Simulation summary

* clean tungsten (110) surface, reaction MoO2Cl2 → MoO2Cl* + Cl* at a full inhibitor layer of trimethoxy(propyl)silane (bound by Si(nPr)(OMe)3 → SiC5H13O2* + CH2O* + ½ H2; 2.0 per nm²), less one molecule per cell,, 1.48 nm² cell, gas at 10 Pa: transition-state theory on r2SCAN+rVV10 (remark: not checked against measurements; a higher saddle may lie on the way; from a constrained structure, not a true saddle; the reference layer relaxed to a lower form; with estimated vibrations) log10 of the reverse rate constant in s⁻¹ (400 °C) 10.0, log10 of the reaction probability per collision (400 °C) 0.0
* a-HfO2 with a surface OH coverage of 6.7 per nm², reaction [C5H7O2]* + Hf(MeCp)2Me(OMe) → Me* + [C5H7O2]Hf(MeCp)2(OMe)* (Hf(MeCp)2Me(OMe) = methoxo(methyl)bis(methylcyclopentadienyl)hafnium) at a full inhibitor layer of acetylacetone (enol) (bound by Hacac + OH* → C5H7O2* + H2O; 3.3 per nm²), 1.19 nm² cell, gas at 10 Pa: transition-state theory on HSE06-D3(BJ)//r2SCAN+rVV10 (remark: not checked against measurements; a product has no bond to the surface, and might desorb; an unconfirmed saddle; one patch of a glass that a learned potential made; with estimated vibrations) log10 of the reverse rate constant in s⁻¹ (250 °C) -0.5
* bare TiN(100) slab, reaction MoOF4 → MoOF3* + F* at a full inhibitor layer of butanethiol (bound by BuSH → C4H9S* + ½ H2; 5.6 per nm²), 1.78 nm² cell, gas at 10 Pa: transition-state theory on r2SCAN+rVV10 (remark: not checked against measurements; from a constrained structure, not a true saddle; other bonds change too; the inhibitors move aside, over an unknown barrier; the reference layer relaxed to a lower form; the top may be a constrained point on the way into the layer; with estimated vibrations) log10 of the reverse rate constant in s⁻¹ (400 °C) -3.9, log10 of the reaction probability per collision (400 °C) -9.1
* amorphous Si3N4 with 4.3 NH2 and 4.3 NH per nm², carrying the product of N-H* + Ru(EtCp)(dmpd) → N-Ru(EtCp)* + Hdmpd, reaction Ru(EtCp)* + H2 → RuH(EtCp)* + H* (with that H on an atom that held the fragment), 1.16 nm² cell, gas at 10 Pa: transition-state theory on r2SCAN+rVV10 (remark: not checked against measurements; a higher saddle may lie on the way; an unconfirmed saddle; from a constrained structure, not a true saddle; its edge-sharing tetrahedra may be unusually reactive; one patch of a glass that a learned potential made; the precursor's own reaction is doubtful; the reference surface relaxed to a lower form; the slab has a lower form) log10 of the reverse rate constant in s⁻¹ (250 °C) 5.4
* bare Ru(0001), reaction HfI4 → HfI3* + I* at a full inhibitor layer of acetylacetone (enol) (bound by Hacac → C5H7O2* + ½ H2; 2.5 per nm²), less one molecule per cell,, 1.57 nm² cell, gas at 10 Pa: transition-state theory on optB88-vdW//r2SCAN+rVV10 (remark: not checked against measurements; from a constrained structure, not a true saddle; the inhibitors move aside, over an unknown barrier; with estimated vibrations) log10 of the reverse rate constant in s⁻¹ (250 °C) 12.5, log10 of the reaction probability per collision (250 °C) 0.0
* a-SiO2 with a surface OH coverage of 4.1 per nm², reaction O-H* + AlCl3 → O-AlCl2* + HCl, 1.45 nm² cell, gas at 10 Pa: transition-state theory on rev-vdW-DF2//r2SCAN+rVV10 (remark: this method missed its lab check on sticking probabilities; one patch of a glass that a learned potential made; the slab has a lower form) log10 of the reverse rate constant in s⁻¹ (250 °C) 12.2, log10 of the reaction probability per collision (250 °C) 0.0